{"compound": "L12 TaRh3", "system": "substitutional silver on the tantalum site, sublattice concentration 1/8", "method": "PBEsol", "DOS within ~0.4 eV of EF [states/eV per atom]": 0.751}
{"compound": "Hf2TiGeO8", "space_group": "Pmmm", "system": "neutral oxygen vacancy (next to 1 Hf and 2 Ti), 36 atoms per supercell, pure elements as reference", "method": "mBEEF", "remark": "doubtful: it includes the strain energy of another functional's geometry", "formation energy [eV]": 5.66}
{"compound": "TiNbMo5 (1 0 0)", "space_group": "Fmm2", "system": "7.9 Å thick layer", "method": "r2SCAN", "mean nearest-neighbor separation [Å]": 2.571, "film thickness (nucleus to nucleus) [Å]": 6.314, "minimum distance between any two atoms [Å]": 2.444}
{"compound": "YbAgBi", "space_group": "P63mc", "system": "Pb substituting for Bi, 1 in 12", "method": "optB86b-vdW", "remark": "doubtful", "DOS within ~0.4 eV of EF [states/eV per atom]": 0.123}
{"compound": "SrY3In4", "space_group": "P4/mmm", "method": "PBEsol", "DOS within ~0.4 eV of EF [states/eV per atom]": 0.603}
{"compound": "YZrSb", "space_group": "I4/mmm", "system": "substitutional bismuth on the antimony site, sublattice concentration 1/10", "method": "r2SCAN", "length of lattice vector a [Å]": 4.282, "lattice parameter c [Å]": 16.68, "average bond length at the dopant site (9 nearest neighbors) [Å]": 3.145, "relative change in volume per atom [%]": 0.478}
{"compound": "Tl2Pt2O7", "space_group": "Fd-3m", "system": "Cd substituting for Tl, 1 in 8", "method": "HSE06", "calculated widest DOS gap near the Fermi level EF [eV]": 1.792, "calculated HOMO-LUMO energy gap ΔEHL [eV]": 0.000}
{"compound": "Fe2CoNi3", "space_group": "P-3m1", "method": "r2SCAN", "DOS within ~0.2 eV of EF [states/eV per atom]": 0.922, "spin polarisation of the electronic states near the Fermi level [%]": -70.70, "largest local spin magnetic moment μ_spin [Bohr magnetons]": 2.881}
{"compound": "BaSn2F5I", "space_group": "Pmma", "method": "DD-RSH-CAM", "calculated widest DOS gap near the Fermi level EF [eV]": 4.260, "calculated HOMO-LUMO energy gap ΔEHL [eV]": 4.260}
{"compound": "Ti2Co3NiSi4", "space_group": "C222", "method": "PBEsol", "DOS within ~0.4 eV of EF [states/eV per atom]": 0.676}
{"compound": "Co5Pd3 (11-20)", "space_group": "R3m", "system": "5.2 Å thick layer", "method": "PBEsol", "total magnetic moment per atom [μB/atom]": 1.26}
{"compound": "AgTeI", "space_group": "C2/m", "method": "PBEsol", "K0 [GPa]": 25}